{"formula": "oxygen vacancy (V_O) in amorphous indium zinc oxide with In:Zn = 1:2", "case": "156-atom cell, configuration 1, Fermi energy at the conduction band edge, ½O2 reference", "xc": "HISS", "remark": "a learned potential made the glass; not checked against measurements", "formation energy of the most favorable site in the +2 charge state [eV]": 2.82, "formation energy of the most favorable site in the 0 charge state [eV]": 3.09}
{"formula": "4-layer MoSe2 with AbA BcB CaC AbA stacking", "case": "stacking order: bottom → top, anions: uppercase, applied field: D/ε0 out of plane, positive direction: up, geometry: fixed", "xc": "r2SCAN+rVV10", "remark": "not checked against measurements", "calculated Eg (E_ext = -2 V/nm) [eV]": 0.956, "calculated Eg (E_ext = -1 V/nm) [eV]": 1.120, "calculated Eg (E_ext = -0.4 V/nm) [eV]": 1.136, "calculated Eg (E_ext = 0 V/nm) [eV]": 1.117, "calculated Eg (E_ext = 0.4 V/nm) [eV]": 1.077, "calculated Eg (E_ext = 1 V/nm) [eV]": 0.958}
{"formula": "W", "sg": "Im-3m, cubic", "case": "uniaxial strain εzz, z ⊥ (110), εxx = εyy = εxy = 0", "xc": "RPBE", "tensile stress (true) at 18% extension [GPa]": 45.8, "tensile stress (true) at 21% extension [GPa]": 48.1}
{"formula": "4H-SiC", "sg": "P63mc, hexagonal", "case": "C–H complex (C_{i}–H_{i}), 4H polytype, charge 0, spin 1/2, about Cs symmetry, nucleus: Si with 4 C at 1.81 to 1.89 Å, 2.59 Å from the atom with the most spin, mean of 2 alike", "xc": "r2SCAN on HSE06 geometries", "Voronoi spin population of the atom [electrons]": 0.032}
{"formula": "(0001) facet of LaF3", "case": "ligand transfer F* + SiCl2(CH3)2 → Cl* + SiFCl(CH3)2, which hands Cl to a top La atom (originally bonded to 9 F), 1.33 nm² surface cell", "xc": "r2SCAN+rVV10", "remark": "not checked against measurements", "ΔE_ads before reaction (negative if bound) [eV]": -0.68}
{"formula": "V2N", "sg": "P-31m, trigonal", "case": "H diffusing interstitially, without tunneling correction, fastest direction, parallel to the (001) plane", "xc": "r2SCAN+rVV10 + harmonic transition-state theory on rescaled r2SCAN geometries and vibrations", "remark": "not checked against measurements; reaching this path from the most stable site may cost more", "log₁₀ D (D in m²/s) at 100 °C": -16.3, "log₁₀ D (D in m²/s) at 400 °C": -11.8, "log₁₀ D (D in m²/s) at 800 °C": -9.8, "effective activation energy of diffusivity, −kB d(ln D)/d(1/T), at 400 °C [eV]": 0.74, "common logarithm of the diffusion frequency factor D₀ in m²/s at 400 °C": -6.3}
{"formula": "amorphous SiO2 film surface with an areal OH density of 4.1/nm²", "case": "reaction [C4H10O3P]* + Ru(chd)(CO)3 → [C4H10O3P]Ru(chd)(CO)2* + CO (Ru(chd)(CO)3 = tricarbonyl(1,3-cyclohexadiene)ruthenium) at a full inhibitor layer of butylphosphonic acid (bound by BuPO3H2 + OH* → PC4H10O3* + H2O; 3.4 per nm²), less one molecule per cell,, 1.45 nm² supercell", "xc": "HSE06-D3(BJ)//r2SCAN+rVV10", "remark": "not checked against measurements; one patch of a glass that a learned potential made; the slab has a lower form", "reaction energy from the separated reactants to the adsorbed products [eV]": 0.49, "reaction energy from the separated reactants to the separated products [eV]": 0.71}
{"formula": "amorphous InGaZnO4 (cooled at 270 K/ps)", "case": "In atom (neighbours O at 2.03, 2.07, 2.11, 2.32 and 2.49 Å; nearest metal Zn at 3.14 Å; 4.53 Å from the defect) at an O vacancy (charge +1; the missing O was bonded to 1 In and 2 Zn; nearest metals Zn at 1.7 Å, In at 1.9 Å, Zn at 2.3 Å, In at 3.3 Å and Zn at 3.3 Å)", "xc": "HSE06 on r2SCAN geometries", "remark": "a learned potential made the glass; it may ionize in a larger cell; this form is never the stable one in HSE06", "Ns↑ − Ns↓ in the atom's PAW sphere [electrons]": 0.002, "p-orbital spin population in the atom's PAW sphere [electrons]": 0.000, "nd↑ − nd↓ in the atom's PAW sphere [electrons]": 0.000}
{"formula": "monoclinic HfO2", "case": "Ca-for-Hf substitution, ground-state structure at each charge state q", "xc": "HSE06", "remark": "a doubtful state; not checked against measurements", "change in defect formation energy at -1.5% volumetric strain under hydrostatic deformation, charge state 0 [meV]": 118, "change in defect formation energy at +1.5% volumetric strain under hydrostatic deformation, charge state 0 [meV]": -115, "formation enthalpy change of the defect in charge state 0 with -2% equibiaxial strain in the (001) plane [meV]": 280, "formation enthalpy change of the defect in charge state 0 with +2% equibiaxial strain in the (001) plane [meV]": -318, "strain-induced shift in formation energy for charge state q = 0, uniaxial stress along [100], ε = -1% [meV]": 54, "strain-induced shift in formation energy for charge state q = 0, uniaxial stress along [100], ε = +1% [meV]": -63}
{"formula": "NiSi", "sg": "Pnma", "case": "Mn on Ni's site", "xc": "PBEsol", "remark": "not checked against measurements", "formation energy relative to the most stable Mn site in the extreme Ni-rich limit, where a native defect has zero formation energy [eV]": 0.14, "formation energy relative to the most stable Mn site in the extreme Si-rich limit, where a native defect has zero formation energy [eV]": 0.00, "formation energy relative to the most stable Mn site, at the midpoint of the chemical potential range [eV]": 0.00}
{"formula": "gaseous CaI2", "case": "name: calcium diiodide", "xc": "ωB97M-V//ωB97X-D3(BJ)", "cation energy change on optimisation from the neutral molecule's geometry (cation isomerises) [eV]": -1.01, "anion energy change on optimisation from the neutral molecule's geometry [eV]": -0.22}
{"formula": "CuAu-type In0.5Ga0.5As", "case": "Ir-for-Ga substitution, total magnetic moment 0 μB for q = +2 and 1 μB for q = +1", "xc": "DD-r2SCAN + one-dimensional multiphonon theory with HSE06 coupling", "remark": "such values missed their lab check badly, and real capture can be far faster", "σp(T = 300 K) for direct multiphonon capture of a hole at a defect of charge +1 [cm²]": 3.8e-15}
{"formula": "H interstitial at Si3N4/polar Al0.25Ga0.75N interfaces", "case": "1.7 Å into the amorphous Si3N4 from interface 1, the metal face, (0001), of Al0.25Ga0.75N against Si3N4, bonded to 1 N at charge +1, bonded to 1 Ga at charge -1, Fermi level at the VBM of Al0.25Ga0.75N, against H2 molecules", "xc": "HSE06", "remark": "one site in one model; the defect moves or rebonds away from this site; not checked against measurements", "ΔEf, charge state +1 [eV]": -2.77}
{"formula": "amorphous In-Ga-Zn oxide (In:Ga:Zn = 3:1:1)", "case": "In atom (bonded to 6 O; 3.07 Å from the defect) at interstitial H (charge -1; as a hydroxyl; nearest metals In at 2.5 Å, Zn at 2.7 Å, In at 2.7 Å, In at 2.8 Å and In at 3.1 Å)", "xc": "LAK on r2SCAN geometries", "remark": "such values missed their lab check, which had only other elements; a learned potential made the glass; it may ionize in a larger cell; metals trap two of the electrons, and in HSE06 such forms are almost never as stable as charge +1; includes a lasting rearrangement of the glass", "indium-115 quadrupolar coupling C_Q [MHz]": 88}
{"formula": "diamond cubic Si", "sg": "Fd-3m", "case": "Nb on Si's site, net spin 1 μB at charge 0 and 2 μB at charge -1", "xc": "DD-r2SCAN", "(0/−1) defect level above the top of the valence band [eV]": 0.58, "(0/−1) defect level below the bottom of the conduction band [eV]": 0.57, "lab value": "Si (Fd-3m): defect level below the conduction band 0.28 eV (for Nb, acceptor, Nb implanted, junction space-charge techniques)"}
{"formula": "one Pd atom on an unsupported 1H-MoS2 monolayer in which a single Mo is replaced with Nb", "case": "TS for passing through the sheet", "xc": "r2SCAN+rVV10", "absolute out-of-plane displacement from the sheet mid-plane [Å]": 0.32, "net Bader charge of Pd [e]": 0.03, "Hirshfeld moment on Pd [μ_B]": 0.24, "M_tot [μ_B]": 1, "distance of closest approach between Pd and S atoms [Å]": 2.28, "distance of closest approach between Pd and Mo atoms [Å]": 2.39}